Within HSE06 on r²SCAN geometries, an O atom (bonded to 1 In, 1 Ga and 2 Zn; 3.85 Å from the defect) at interstitial H (charge -1; as a hydroxyl; nearest metals Zn at 2.4 Å, Zn at 2.5 Å, Ga at 2.5 Å, Ga at 2.5 Å and In at 2.8 Å) in amorphous InGaZnO₄ (a-InGaZnO₄) (remark: such values missed their lab check; a learned potential made the glass; metals trap two of the electrons, and in HSE06 such forms are almost never as stable as charge +1) is found to have a C_Q(¹⁷O) of -3.02 MHz.